DFT results

Task: estimate the rev-vdW-DF2 result for the band of the O-H stretch of weakly hydrogen-bonded OH bonded to Si (2 modes per cell) at the reacting site before the step O-H* + HfCl4 → O-HfCl3* + HCl on Q³ α-cristobalite SiO2(101) surface (4.9 SiOH nm⁻²) (1.6 nm² cell) (remark: not checked against measurements).
Answer: IR intensity per cell with the field normal to the surface 34 km/mol

Q: What does DFT (PBEsol) give for the band of the symmetric Si-H stretch of SiH3 bonded to Ge (one mode per cell) at the reacting site after the step SiH4(g) → SiH3* + H* (at the two atoms of one dimer (bare Ge and bare Ge)) on Si(001)-(2×1) surface terminated with hydrogen except at the reaction site (2.4 nm² cell) (remark: not checked against measurements; the product may have lower forms; rough, from few k-points)?
A: The infrared intensity per cell, sum of the two in-plane polarizations is 43 km/mol.